DFT results

## CaAu5 (F-43m)
TPSS results
remark: doubtful: it includes the strain energy of another functional's geometry
E$_{form}$: -0.38 eV atom⁻¹

## NbZrTa$_2$N$_4$ (Pmm2)
optB88-vdW results
E$_{form}$: -1.64 eV atom⁻¹

## Fe$_2$GaB$_2$ (Cmmm)
DFT (PBEsol) results
E$_{form}$: -0.31 eV atom⁻¹

## YZrGe (P4/nmm)
vdW-DF3-opt2 results
E$_{form}$: -0.77 eV atom⁻¹

## ScPt2Sn (P63/mmc)
r²SCAN+D3(BJ)-ATM results
E$_{form}$: -1.04 eV atom⁻¹

## Co$_2$Zn$_2$Si (P$\bar{3}$m1)
DFT-LDA results
E$_{form}$: -0.21 eV atom⁻¹

## Fr$_2$K$_3$I$_2$Br$_3$ (C2/m)
PET-MAD-S 1.6 (machine-learned potential) results
E$_{form}$: -1.93 eV atom⁻¹

## Mg$_2$Zn$_3$Al (R$\bar{3}$m)
AM05 results
remark: doubtful: it includes the strain energy of another functional's geometry
E$_{form}$: -0.08 eV atom⁻¹

## LaFeIrSi2 (I-4m2)
DFT (r2SCAN) results
E$_{form}$: -0.79 eV atom⁻¹

## Ag$_5$Zn (Pmmm)
r²SCAN+SOC results
remark: doubtful: it includes the strain energy of another functional's geometry
E$_{form}$: -0.01 eV atom⁻¹

## In3AlP2As2 (R3m)
PET-OMat-S (machine-learned potential) results
E$_{form}$: -0.28 eV atom⁻¹

## TaMo$_2$ (Cmcm)
DFT (r2SCAN) results
E$_{form}$: -0.17 eV atom⁻¹